DFT results

At the r2SCAN+rVV10 level, tricarbonyl(trimethylenemethane)ruthenium adsorbed on a full inhibitor layer of 3-hexyne (bound by hexyne + H* → C6H11*; 2.7 per nm²), less one molecule per cell, on amorphous WO3 with 4.1 OH per nm² (a model of tungsten's native oxide) (1.46 nm² cell) (remark: one patch of a glass that a learned potential made) shows a shortest oxygen–tungsten distance, from the molecule to the surface of 3.34 Å, a precursor Ru height above the top non-hydrogen atom of the undisturbed layer of 0.1 Å and a net Bader charge of the adsorbed molecule of -0.01 e.
At the r2SCAN+rVV10 level, bis(acetylacetonato)dioxomolybdenum adsorbed on a full inhibitor layer of bis(dimethylamino)dimethylsilane (bound by SiMe2(NMe2)2 → SiC4H12N* + C2H6N*; 1.3 per nm²), less one molecule per cell, on clean W(110) (lateral cell area: 1.48 nm²) shows a shortest oxygen–tungsten distance, from the molecule to the surface of 2.02 Å, a shortest molybdenum–tungsten distance, from the molecule to the surface of 2.66 Å, a precursor Mo height above the top non-hydrogen atom of the undisturbed layer of -1.4 Å and a net Bader charge of the adsorbed molecule of -2.96 e.